{"compound": "BSG dielectric containing four boron atoms per 15 silicon atoms (represented by Si30B8O72)", "system": "reaction B-O + H2O → B-OH + H-O of one molecule with one B-O bond, at one 1.37 Å bond picked for a low product, with the attacked B bonded to 3 O, and the leaving O to 2 B at an angle of 130° to the bond, in the product", "method": "r2SCAN+rVV10", "remark": "the glass is a bond-switching model", "B···O separation of the attacked centre and the leaving atom [Å]": 3.86, "distance between the attacked B and the O of the molecule [Å]": 1.36, "distance between the O of the molecule and the transferred H [Å]": 3.03, "d(O_leaving–H_transferred) [Å]": 0.97}